First-principles data

GaInO4Zn in #160, Au atom occupying a Ga lattice site, ordered model, neutral, 1e20 defects/cm³
functional: r2SCAN + T-matrix and Boltzmann transport
remark: this method missed its lab check; the real, disordered material conducts heat much less well
average inverse phonon lifetime due to defects at 0.5 THz: 0.041 ns⁻¹
average inverse phonon lifetime due to defects at 1 THz: 0.96 ns⁻¹
average inverse phonon lifetime due to defects at 1.5 THz: 42 ns⁻¹
average inverse phonon lifetime due to defects at 2 THz: 51 ns⁻¹
average inverse phonon lifetime due to defects at 3 THz: 60 ns⁻¹
average inverse phonon lifetime due to defects at 4 THz: 67 ns⁻¹

bare Mo(110), reaction MoCl5 → MoCl4* + Cl* at a full inhibitor layer of imidazole (bound by imidazole → C3H3N2* + ½ H2; 5.9 per nm²), 1.54 nm² cell
functional: r2SCAN+rVV10
Bader charge on the reacting Cl atom in the transition state: -0.66 e

the gas-phase reaction BiH2(NEtMe) → BiH3 + MeN=CHMe
functional: r2SCAN-D4//PBE0-D3(BJ)
remark: not checked against measurements
ΔH(298 K) of reaction: 46.2 kJ mol⁻¹

Si3Ge (P-4m2) with In on 2.08% of the Ge sites (2.5×10²⁰ cm⁻³), ordered alloy, periodic array of neutral dopants, at the undoped r2SCAN lattice
functional: r2SCAN
remark: the same calculation in HSE06 missed its lab check
relative change in the optical effective mass due to spin-orbit coupling for the undoped host at the same hole density in the rigid-band approximation: 11 %

amorphous Si3N4 with 4.3 NH2 and 4.3 NH per nm², reaction N-[C2H6ClSi]* + MoO2Cl2 → N-MoOCl2(O[C2H6ClSi])* at a full inhibitor layer of dichlorodimethylsilane (bound by SiMe2Cl2 + H* → SiC2H6Cl* + HCl; 2.6 per nm²), less one molecule per cell,, 1.16 nm² cell, gas at 10 Pa
functional: transition-state theory on r2SCAN+rVV10
remark: not checked against measurements; its edge-sharing tetrahedra may be unusually reactive; one patch of a glass that a learned potential made; the slab has a lower form; with estimated vibrations
common logarithm of the net per-site reaction rate in s⁻¹ at 250 °C, competition from other reactions ignored: -14.1
common logarithm of the net per-site reaction rate in s⁻¹ at 400 °C, competition from other reactions ignored: -11.0
common logarithm of the net per-site reaction rate in s⁻¹ at 550 °C, competition from other reactions ignored: -9.5

indium gallium oxide (amorphous, 1 In per 1 Ga), In atom (with a share of the trapped electrons; neighbours O at 2.07, 2.13, 2.20 and 2.22 Å; nearest metal Ga at 2.99 Å; 1.97 Å from the defect) at an O vacancy (charge 0; the missing O was bonded to 3 In; nearest metals In at 1.8 Å, In at 2.0 Å, In at 2.0 Å, Ga at 3.2 Å and In at 3.6 Å)
functional: r2SCAN
remark: not checked against measurements; a learned potential made the glass; with the core hole its sign may differ
In 1s BE shift (initial state only) vs. mean In BE of the defect-free film: 0.68 eV
initial-state chemical shift of the In 1s XPS binding energy from the same atom's defect-free value: 0.43 eV

gas-phase SeO(OH) fragmenting into Se(OH) and atomic oxygen
functional: B2GP-PLYP-D3(BJ)//ωB97X-D3(BJ)
remark: not checked against measurements
energy required to break the bond at T = 0 K: 4.07 eV

bare Cu(111), reaction [C4H9S]* + Hf(OtBu)4 → OtBu* + [C4H9S]Hf(OtBu)3* (Hf(OtBu)4 = tetrakis(tert-butoxo)hafnium) at a full inhibitor layer of butanethiol (bound by BuSH → C4H9S* + ½ H2; 6.1 per nm²), 1.48 nm² cell, gas at 10 Pa
functional: transition-state theory on rev-vdW-DF2//r2SCAN+rVV10
remark: not checked against measurements; a higher saddle may lie on the way; a surface atom is drawn up, over an unknown barrier; an inhibitor lifts off the surface, over an unknown barrier; an unconfirmed saddle; with estimated vibrations
log10 k_fwd (k_fwd in s⁻¹, adsorbed reactant) at 250 °C: -12.4

the reaction Al(CH3)3Cl* → Al(CH3)3* + Cl* on Ru(0001)
functional: harmonic transition-state theory on rev-vdW-DF2
remark: this method missed its lab check on barriers; a bond is so stretched that an adsorbate may be little more than its pieces; the barrier may be far too high, as the path may not begin at the reactant's lowest pose; further bonds break past the saddle
log10(kf/s⁻¹) at 200 °C: -2.4
log10(kf/s⁻¹) at 300 °C: 0.6
log10(kf/s⁻¹) at 400 °C: 2.7

wurtzite GaN with Hf on 12.5% of the cation sites and compensating vacancies on 4.17% of the cation sites, stress-free, one quasi-random Ga40Hf6N48 cell, single domain
functional: PBEsol
remark: the same calculation in r2SCAN+rVV10 missed its lab check
d33 piezoelectric coefficient: 6.5 pm/V
d31 piezoelectric coefficient: -2.4 pm/V
d15 piezoelectric coefficient: -3.1 pm/V
clamped-film piezoelectric coefficient d33,f along c: 4.74 pm/V

isolated neutral Mn–Mn diatomic system, lowest electronic state found, head-on collision, by centre-of-mass energy
functional: scalar-relativistic LDA
remark: not checked against measurements
classical turning point at 1000 eV: 0.509 Å
classical turning point at 3000 eV: 0.3495 Å

amorphous In-Ga-Zn oxide (In:Ga:Zn = 3:1:1), O atom (neighbours Ga at 2.01 Å (which has 5 O), In at 2.20 Å (5 O), In at 2.20 Å (5 O), In at 2.27 Å (5 O)), defect-free, quenched sample 3, 1 eV broadening, energy scale calibrated to ZnO's measured peak
functional: r2SCAN with half a core hole
remark: such values missed their lab check; a learned potential made the glass
energy position of peak 5 of 5 in the O K-edge X-ray absorption near-edge structure: 544.3 eV

substitutional Ni on one Al site 5.3 Å below the Al-terminated Al3Ta(110) surface
functional: RPBE on rescaled rev-vdW-DF2 geometries
remark: the same calculation in rev-vdW-DF2 missed its lab check on pure metals
substitution energy E_sub (Ni from FM bulk Ni, Al to bulk Al): 0.18 eV

OZn, Y atom occupying a Zn lattice site
functional: r2SCAN
Q_Bader(Y), q = +1: 2.16 e

H adatom on a freestanding 2H-WTe2 monolayer
functional: HSE06
remark: the same atoms are lower as another defect; not checked against measurements
binding energy of the free neutral atom to the sheet (positive if bound): 0.42 eV

Co(NO) adsorbed on the Co (0001) facet
functional: rev-vdW-DF2
remark: a ligand is bound by another atom than usual
q_ads (Bader): -0.56 e
adsorption-induced work function change at a coverage of one adsorbate per 0.85 nm²: -0.18 eV
maximum harmonic vibrational wavenumber of the adsorbate: 1065 cm⁻¹